formula; system; functional; remark; ΔE relative to the polar Pca2_1 phase [meV per formula unit]
tetragonal HfO₂:Si,Sn (P42/nmc, 3.12% Si and 3.12% Sn relative to all cations); stress-free, one quasi-random Hf30SiSnO64 cell; PBEsol; "the same calculation in r2SCAN+rVV10 missed its lab check; the tetragonal cell is distorted, and is tetragonal only on average"; 18.0